According to LAK, tetragonal Ir7Ni in I4/mmm has an electronic density of states near the Fermi level (within about 0.2 eV) of 1.128 states/eV per atom.

At the r²SCAN level, cubic CaO8SrY4 in F-43m (biaxially strained by -0.8% in the (001) plane) shows a mean atomic volume of 16.2 Å^3/atom.